hexagonal WN(10-12) on a hexagonal CuAlO2(10-10) substrate
functional: r²SCAN+rVV10
remark: this method failed a lab check: work of separation
ideal work of separation: 2.45 J m⁻²

SnS/PbI2 heterobilayer
functional: HSE06 with r²SCAN's spin-orbit shift
calculated band gap Eg of PbI2: 2.54 eV
calculated band gap Eg of SnS: 2.13 eV

tetragonal AgAlS2(101) on top of antiferroelectric PbZrO3(001)
functional: r²SCAN+rVV10 with HSE06 band edges
hole barrier from AgAlS2 into PbZrO3: 1.07 eV
electron barrier from PbZrO3 into AgAlS2: 0.732 eV

P-3m1 Ac2O3(0001) on F-43m InP(111)B
functional: r²SCAN+rVV10 with HSE06 band edges
hole barrier from Ac2O3 into InP: -1.98 eV
electron barrier from InP into Ac2O3: 1.52 eV

Pm-3m YMg(111) on P63/mmc Zn(0001)
functional: r²SCAN+rVV10
ideal work of separation: 2.05 J m⁻²
smallest cross-interface atomic separation: 2.76 Å
V_CPD: -1.51 eV

cubic SrTiO3(110) on an orthorhombic Au2O3(110) substrate, coincidence cell 2
functional: r²SCAN+rVV10
ideal work of separation: 1.59 J m⁻²
smallest cross-interface atomic separation: 1.90 Å
interface dipole Δ: -0.216 eV

orthorhombic Cu3Sn(001) on a tetragonal CdGeAs2(110) substrate
functional: r²SCAN+rVV10
smallest cross-interface atomic separation: 2.55 Å
interface dipole Δ: -0.0600 eV

cubic LaSe(100) on a trigonal Pr2O2S(01-11) substrate
functional: r²SCAN+rVV10
smallest cross-interface atomic separation: 2.26 Å
interface dipole Δ: -0.0539 eV